First-principles data

Crystal	Space group	System	Method	Remark	Result
reaction Ru(C6H6)(chd)* → Ru(cyclo[CCHCHCHCHCH])(chd)* + H* on Ru(0001) precovered with 1.3 C6H6 per nm²	-	1.59 nm² cell, chd: 1,3-cyclohexadiene	r2SCAN+rVV10//rev-vdW-DF2	the same calculation in rev-vdW-DF2 missed its lab check on clean surfaces' barriers; the barrier may be too high, as the path starts above the reactants' lowest state; any barrier to entering the layer is left out	E_TS − E(gas-phase reactant) -0.88 eV
hydrogen interstitial close to the amorphous HfO2/amorphous SiO2 interface	-	on the a-HfO2 side, 4.0 Å from interface 2, bonds: 1 O at charge +1, 3 Hf at charge -1	DFT-HSE06	one site in one model; a metastable level; the H stays a proton, with its electrons on the stack's own atoms; not converged with the cell's size; this method missed its lab check	Fermi level above the amorphous HfO2 VBM at which charge states +1 and 0 have equal formation energy 5.01 eV; separation between the amorphous HfO2 conduction-band edge and the +1/0 trap level, E_C − E_t 0.54 eV; Fermi level above the amorphous SiO2 VBM at which charge states +1 and 0 have equal formation energy 5.54 eV; separation between the amorphous SiO2 conduction-band edge and the +1/0 trap level, E_C − E_t 1.93 eV
β-Si3N4(0001) with 6.0 NH2 and 6.0 NH per nm²	-	etch step (*N)2(*NH)Si(CH3) + HF(g) + H2O(g) → (*N)2(*NH)SiF + CH4(g) + H2O(g) (HF replacing CH3, with H2O as the proton's relay), 1.50 nm² cell	RPBE//r2SCAN+rVV10	not checked against measurements	energy change on co-adsorbing the two unreacted molecules (negative means bound) -0.62 eV; E(separated products) − E(separated reactants) -1.93 eV; ΔE (separated reactants → adsorbed products) -1.80 eV; combined desorption energy of the two volatile products -0.13 eV
RhAl	Pm-3m	randomly placed Ru atoms on Rh sites, 6.1 per 100 lattice sites, or 12% of the Rh sites	LDA on PBEsol geometries	-	electronic density of states at the Fermi energy, N(E_F) 0.14 states/(eV atom)
bare (100) face of TiN	-	tetrakis(dimethylamido)zirconium adsorbed on a full inhibitor layer of aniline (bound by aniline → C6H6N* + ½ H2; 4.5 per nm²), slab cell with a surface area of 1.78 nm²	r2SCAN+rVV10	not checked against measurements; its electronic state is in doubt	adsorption energy for molecular (undissociated) adsorption, negative if favourable -0.69 eV
amorphous Al2SiO5	-	one triplet O2 molecule, at one cell's lowest site, centred 2.72 Å from the nearest atom of the undisturbed glass, closest contact O to Al 2.67 Å	PBE0-D3(BJ) on r2SCAN+rVV10 geometries	not checked against measurements; a learned potential made the glass; the search can miss sites where the gas takes an electron or reacts	energy of solution from the gas phase (negative if energetically favourable) -0.17 eV
pyridine adsorbed on amorphous Al2O3 with 7.2 OH per nm²	-	molecular adsorption, coverage 0.90 nm⁻²	r2SCAN+rVV10	not checked against measurements; one small patch, and a learned potential made the glass; the surface is metastable, as it has a lower form	E_ads (negative for stable adsorption) -1.46 eV
2H-phase MoTe2 (P63/mmc) with 3.12% Ta-for-Mo substitution (dopant concentration 4.1×10²⁰ cm⁻³)	-	layered crystal in bulk form, neutral dopant superlattice, r2SCAN+rVV10 cell parameters of the undoped host, SOC excluded	LAK on r2SCAN+rVV10 geometries	the same calculation in HSE06 missed its lab check; the sampled k-points may miss some valleys	hole Drude effective mass 1.13 m0; unscreened plasma energy ħω_p 0.703 eV
Ta(NH2)(HI)I3* → Ta(NH2)I3* + HI* on the N-terminated ε-TaN(10-11) surface	-	-	RPBE//rev-vdW-DF2	this method puts whole depositions too far uphill	energy of reaction with all species adsorbed separately -0.90 eV
the reaction MoBr4(g) + 2 H2(g) → Mo(s) + 4 HBr(g)	-	-	optB88-vdW//rev-vdW-DF2	this method missed its lab check, putting depositions too far uphill	reaction energy from total electronic energies 1.17 eV; Δ_rG at 200 °C, p_i = 1 bar for every gas 0.52 eV; Δ_rG at 300 °C, p_i = 1 bar for every gas 0.39 eV; Δ_rG at 400 °C, p_i = 1 bar for every gas 0.27 eV
amorphous InGaZnO4	-	O atom (neighbours Ga at 1.88 Å (which has 4 O), Zn at 1.99 Å (4 O), Zn at 2.11 Å (4 O), In at 2.26 Å (5 O); 1.75 Å from the defect) at an O vacancy (charge +2; the missing O was bonded to 1 In and 2 Zn; nearest metals In at 2.2 Å, Zn at 2.4 Å, Zn at 2.5 Å, Ga at 2.7 Å and Ga at 2.8 Å), 1 eV broadening applied, energy calibrant: measured ZnO peak	r2SCAN with half a core hole	such values missed their lab check; a learned potential made the glass	oxygen K-edge photoabsorption onset (defined by σ reaching 0.25 Mb) 532.12 eV; O K-edge XAS centroid (528–548 eV) 538.78 eV; oxygen K-edge absorption peak energy (1st of 3 peaks) 534.4 eV; O K-edge absorption peak energy (2nd of 3 peaks) 540.2 eV; photon energy at the 3rd of 3 O K-edge absorption maxima 544.2 eV
gaseous acetylacetone (enol) (Hacac)	-	C atom (bonded to O and 2 C; C-O 1.31 Å, C-C 1.38 to 1.49 Å), molecule in vacuo	PBEsol ΔSCF on r2SCAN+rVV10 geometries	-	E_B(C 1s) (E_vac = 0, calibrated to one experimental line) 292.86 eV; C 1s CLS relative to C coordinated to 4 H in an isolated CH4 molecule 2.02 eV